Computed values

formula; symmetry; method; DD-r²SCANH E_g(min. direct) − E_g(fundamental) [eV]
GeF2; Cmc21; DD-r²SCANH with spin-orbit coupling; 0.17